titanium monosulfide (TiS) (P-6m2, #187); rev-vdW-DF2; D(E) averaged from about 0.4 eV below to about 0.4 eV above E_F: 0.351 states/eV per atom